First-principles data

Hf3Zn5 (Cmcm, no. 63) was studied in r2SCAN, where its reflectivity (450 nm) equals 44 %, its reflectivity (550 nm) equals 49 %, its reflectivity (633 nm) equals 59 % and its reflectivity (650 nm) equals 60 %.
TiMo4 (R-3m, no. 166) was studied in r2SCAN, where its reflectivity (450 nm) equals 60 %, its reflectivity (550 nm) equals 61 %, its reflectivity (633 nm) equals 61 % and its reflectivity (650 nm) equals 62 %.
Mg3Rh4Ga (R-3m, no. 166) was studied in r2SCAN, where its reflectivity (450 nm) equals 50 %, its reflectivity (550 nm) equals 51 %, its reflectivity (633 nm) equals 53 % and its reflectivity (650 nm) equals 53 %.
Pt6Zn8Al (R-3, no. 148) was studied in r2SCAN, where its reflectivity (450 nm) equals 59 %, its reflectivity (550 nm) equals 54 %, its reflectivity (633 nm) equals 66 % and its reflectivity (650 nm) equals 70 %.
LaAu4Al8Si (P4mm) was studied in r2SCAN, where its reflectivity (450 nm) equals 49 %, its reflectivity (550 nm) equals 44 %, its reflectivity (633 nm) equals 45 % and its reflectivity (650 nm) equals 46 %.
Within r2SCAN, Rh4IrAl5 (P4/mmm) is found to have a reflectivity (450 nm) of 41 %, a reflectivity (550 nm) of 44 %, a reflectivity (633 nm) of 47 % and a reflectivity (650 nm) of 48 %.
Sc3SiN (Pm-3m, no. 221) was studied in r2SCAN, where its reflectivity (450 nm) equals 35 %, its reflectivity (550 nm) equals 28 %, its reflectivity (633 nm) equals 44 % and its reflectivity (650 nm) equals 48 %.
Pd2AuTe4 (C2/m, no. 12) was studied in r2SCAN+rVV10, where its reflectivity (450 nm) equals 60 %, its reflectivity (550 nm) equals 69 %, its reflectivity (633 nm) equals 71 % and its reflectivity (650 nm) equals 71 %.
Within r2SCAN, Sr2Zn4Ge3Si (P-4m2, no. 115) is found to have a reflectivity (450 nm) of 56 %, a reflectivity (550 nm) of 48 %, a reflectivity (633 nm) of 43 % and a reflectivity (650 nm) of 43 %.
Within r2SCAN, Mg3Ag2 (I4/mmm, no. 139) is found to have a reflectivity (450 nm) of 79 %, a reflectivity (550 nm) of 79 %, a reflectivity (633 nm) of 76 % and a reflectivity (650 nm) of 75 %.
Within r2SCAN, Cu8ZnAl2 (P-1, no. 2) is found to have a reflectivity (450 nm) of 49 %, a reflectivity (550 nm) of 54 %, a reflectivity (633 nm) of 89 % and a reflectivity (650 nm) of 90 %.
CaCu4Al8 (I4/mmm) was studied in r2SCAN, where its reflectivity (450 nm) equals 72 %, its reflectivity (550 nm) equals 67 %, its reflectivity (633 nm) equals 66 % and its reflectivity (650 nm) equals 66 %.
PdAu2Bi (Pmmn, no. 59) was studied in r2SCAN, where its reflectivity (450 nm) equals 58 %, its reflectivity (550 nm) equals 61 %, its reflectivity (633 nm) equals 65 % and its reflectivity (650 nm) equals 65 %.
Within r2SCAN, Sc3MgPd4 (I4/mmm) is found to have a reflectivity (450 nm) of 32 %, a reflectivity (550 nm) of 37 %, a reflectivity (633 nm) of 60 % and a reflectivity (650 nm) of 66 %.
CaIrCuGe2 (I-4m2, no. 119) was studied in r2SCAN, where its reflectivity (450 nm) equals 33 %, its reflectivity (550 nm) equals 32 %, its reflectivity (633 nm) equals 59 % and its reflectivity (650 nm) equals 61 %.
Within r2SCAN, LaAgAs (P6_3/mmc, no. 194) is found to have a reflectivity (450 nm) of 42 %, a reflectivity (550 nm) of 45 %, a reflectivity (633 nm) of 38 % and a reflectivity (650 nm) of 37 %.
Within r2SCAN, SmPdIn (P-62m, no. 189) is found to have a reflectivity (450 nm) of 47 %, a reflectivity (550 nm) of 51 %, a reflectivity (633 nm) of 50 % and a reflectivity (650 nm) of 51 %.
FrRu2O8 (R-3m, no. 166) was studied in r2SCAN, where its reflectivity (450 nm) equals 20 %, its reflectivity (550 nm) equals 17 %, its reflectivity (633 nm) equals 15 % and its reflectivity (650 nm) equals 14 %.
Cu3Te2 (P4mm, no. 99) was studied in r2SCAN, where its reflectivity (450 nm) equals 40 %, its reflectivity (550 nm) equals 36 %, its reflectivity (633 nm) equals 22 % and its reflectivity (650 nm) equals 19 %.
Nb2Ru3Sn (Cmmm, no. 65) was studied in r2SCAN, where its reflectivity (450 nm) equals 58 %, its reflectivity (550 nm) equals 59 %, its reflectivity (633 nm) equals 58 % and its reflectivity (650 nm) equals 57 %.
Y3Pt12Ga (P4/mmm, no. 123) was studied in r2SCAN, where its reflectivity (450 nm) equals 65 %, its reflectivity (550 nm) equals 56 %, its reflectivity (633 nm) equals 51 % and its reflectivity (650 nm) equals 50 %.
Within r2SCAN, Lu2Sc3S6 (C2/m, no. 12) is found to have a reflectivity (450 nm) of 11 %, a reflectivity (550 nm) of 8 %, a reflectivity (633 nm) of 24 % and a reflectivity (650 nm) of 29 %.
La4SBr5 (C2/m, no. 12) was studied in r2SCAN+rVV10, where its reflectivity (450 nm) equals 18 %, its reflectivity (550 nm) equals 28 %, its reflectivity (633 nm) equals 39 % and its reflectivity (650 nm) equals 40 %.
Within r2SCAN, Hf3TiRh4 (P4/mmm, no. 123) is found to have a reflectivity (450 nm) of 38 %, a reflectivity (550 nm) of 37 %, a reflectivity (633 nm) of 49 % and a reflectivity (650 nm) of 50 %.